Calculations on CH3OH* + Br* -> CH3O* + HBr* on Mo (321) with r2SCAN+rVV10//rev-vdW-DF2 (remark: the same calculation in rev-vdW-DF2 missed its lab check) yield a transition-state energy relative to the separately adsorbed reactants of 1.27 eV.

With RPBE//rev-vdW-DF2, we obtain for CH3CNC* + O* -> CH2CNC* + OH* on Ru (0001) a transition-state energy relative to the separately adsorbed reactants of 1.49 eV.

With rev-vdW-DF2, we obtain for CH3C(O)CHCCHC* + O* -> CH2C(O)CHCCHC* + OH* on Ir (111) (remark: this method missed its lab check; the barrier may be too low, as DFT didn't follow the whole path) a transition-state energy relative to the separately adsorbed reactants of 1.05 eV.